DFT results

With TM, we obtain for Zr substituting for Hf in YHfB4 in P-3m1 (1 in 9) a density of electronic states g(E) within roughly 0.4 eV on either side of the Fermi level of 0.227 states/eV per atom.

Calculations on a neutral Cr-on-Rh antisite in CrIr2Rh in I-4m2 (32-atom cell) with HSE06 hybrid DFT yield a density of electronic states g(E) within roughly 0.4 eV on either side of the Fermi level of 0.621 states/eV per atom, a degree of spin polarisation around E_F of 20.71 % and a maximum local spin moment of 3.179 Bohr magnetons.

Calculations on the (11-20) surface of AlB2 in P6/mmm (4.5 Å film) with r2SCAN meta-GGA yield a γ_surf of 2.3 J/m2.

With WC, we obtain for the (010) surface of LaPbO₂Cl in P2₁/m (8.2 Å thick film) a computed minimum direct energy gap of 3.087 eV.

With vdW-DF3-opt1, we obtain for an Al_Ga center (12-fold site) in SrCoGa₅ in P4/mmm (1/20 substitution) (remark: doubtful: it includes the strain energy of another functional's geometry) an energy of substitution of 0.3 eV.

With GAM, we obtain for Pd₁₃Pt₂Au₁₈ in P1 (near configuration) (remark: doubtful: it includes the strain energy of another functional's geometry) an energy of the pair relative to the two isolated defects of 0.009 eV.

Calculations on VRu₃Si₂ in P4/mmm with HSE12s yield a density of electronic states g(E) within roughly 0.4 eV on either side of the Fermi level of 0.208 states/eV per atom, a degree of spin polarisation around E_F of 40.74 % and a maximum local spin moment of 1.579 Bohr magnetons.

Calculations on the (100) surface of K₂MgSnTe₄ in I4̄2m (12.8 Å thick film) with GGA-PBEsol yield an EA of 4.2 eV.